DFT results

InGaZnO4 in P2/m, Al on Zn's site next to a vacancy of Zn, Ga and Zn ordered in rows, charge 0, spin 1/2, about C1 symmetry, nucleus: Ga with 4 O at 1.87 to 1.88 Å, 2.36 Å from the atom with the most spin | r²SCAN on HSE06 geometries (remark: this charge is never the stable one) | ⁶⁹Ga quadrupole coupling constant: -10.1 MHz | local spin population from Voronoi analysis: -0.007 electrons
an isolated pair of neutral H and La atoms, lowest electronic state found, head-on collision, by centre-of-mass energy | scalar-relativistic PBE0 (remark: not checked against measurements) | internuclear separation at closest approach for E = 1000 eV: 0.2164 Å | internuclear separation at closest approach for E = 3000 eV: 0.116 Å
alpha-quartz silica, complex formed by a C substitutional on Si and a S substitutional on O, charge 0, atom: S with 1 C at 1.86 Å and 1 Si at 2.09 Å, part of the defect | r²SCAN | ground-state Bader charge of S: -0.70 e
Ba-doped polar orthorhombic HfO2 (Pca2₁) with Ba on 3.12% of cation sites and charge-compensating vacancies on 1.56% of O sites, at zero stress, single quasirandom Hf31BaO63 supercell without domain walls, tensor axes: 1 long axis, 3 along P (P = 0 in fluorite) | GGA-PBEsol (remark: not checked against measurements) | piezoelectric charge constant d33: -2.0 pm/V | piezoelectric charge constant d31: -2.6 pm/V | piezoelectric charge constant d32: -2.7 pm/V | piezoelectric charge constant d15: -2.9 pm/V | piezoelectric charge constant d24: 6.7 pm/V | effective piezoelectric coefficient d33,f of a clamped film along c: -3.71 pm/V
pair of neutral F and Ta atoms in vacuum, collision: head-on, energy: CM frame, electronic state: lowest found | scalar-relativistic LDA (remark: not checked against measurements; lacks spin-orbit coupling, which matters here) | internuclear separation at closest approach for E = 1 eV: 1.341 Å | internuclear separation at closest approach for E = 3 eV: 1.309 Å | internuclear separation at closest approach for E = 10 eV: 1.226 Å | internuclear separation at closest approach for E = 30 eV: 1.088 Å | internuclear separation at closest approach for E = 100 eV: 0.883 Å
Al(CH3)BrCl adspecies on the Al termination of Al3Ta(110) | rev-vdW-DF2 | shortest Al–Ta bond length between adsorbate and surface: 2.80 Å | shortest bond from adsorbate Al to surface Al: 2.99 Å | shortest Br–Al bond length between adsorbate and surface: 2.52 Å | shortest Cl–Al bond length between adsorbate and surface: 2.35 Å | Al–Br bond length in the adsorbate: 2.57 Å | Al–C bond length in the adsorbate: 1.98 Å
M-phase (P21/c) Hf0.5Zr0.5O2 (111) film with 5 layers of metal ions and vacuum on both sides, Hf/Zr on alternate atomic planes, both surfaces substituted, each with 1 × (3 O → 2 N) per 49 Å² cell | one-shot HSE06 on r²SCAN+rVV10 orbitals and geometries (remark: not checked against measurements; the k-mesh can miss a band edge) | ionization potential (IP) at the face with the higher vacuum level: 6.76 eV | ionisation energy on the lower-vacuum-level side: 6.67 eV | E_vac − E_CBM at the surface with the higher vacuum level: 2.09 eV | depth of the conduction band minimum below the lower of the two surface vacuum levels: 2.01 eV | calculated energy gap (counting any surface states): 4.66 eV
amorphous In-Zn-O with In:Zn = 5:1, O atom (bonded to 4 In at 2.08 to 2.43 Å), defect-free, melt-quenched sample 2 | r²SCAN with semicore states (remark: such values missed their lab check; a learned potential made the glass) | ¹⁷O quadrupole coupling constant (C_Q): 2.24 MHz